Simulation summary

ordered Sb2Se0.5S2.5, ultrathin sheet by PBE+D3 (remark: doubtful: it includes the strain energy of another functional's geometry) -> energy of mixing from Sb2Se3 and Sb2S3 as such sheets 16.01 meV/atom